With rSCAN, we obtain for S in P3121 a lowest optical phonon frequency at Γ (imaginary shown as negative) of 100.3 cm-1.

Calculations on Cd₂Zn₂SSe₃ in Pm with SevenNet-l3i5 (machine-learned potential) yield a lowest optical phonon frequency at Γ (imaginary shown as negative) of 32.66 cm-1.

Calculations on the lutetium lanthanum gallium oxide Lu₃La₃Ga₂O₁₀ in Fmm2 with MACE-MPA-0 (machine-learned potential) yield a lowest optical phonon frequency at Γ (imaginary shown as negative) of -166.2 cm-1.

With SevenNet-0 (machine-learned potential), we obtain for LuSc₃Ga₂Al₂O₁₂ in R3 (uniaxial strain ε = +2.4% along [0001]) a lowest optical phonon frequency at Γ (imaginary shown as negative) of 112.2 cm-1.